Computed values

[RPBE on rescaled rev-vdW-DF2 geometries] Al in place of one Si atom 0.3 Å below the Si-terminated C49-TiSi2(021) surface, axes a < c < b (remark: the same calculation in rev-vdW-DF2 missed its lab check on pure metals; the real surface would probably be partly covered by its own adatoms): substitution energy of Al for Si relative to bulk Al and bulk Si = 0.32 eV, segregation energy ΔE_seg referenced to a like site 5.1 Å beneath the surface (negative values favour this site) = 0.18 eV